At the r2SCAN+rVV10 level, HfO2 (polar orthorhombic Pca2₁) doped with Pr on 6.25% of the cation sublattice and charge-balanced by vacancies on 1.56% of O sites (relaxed lattice parameters and positions (zero stress), one Hf30Pr2O63 SQS, no configurational averaging) shows a mean Bader charge of Pr of 2.21 e, a mean Bader charge of Hf of 2.73 e and a mean Bader charge of O of -1.37 e.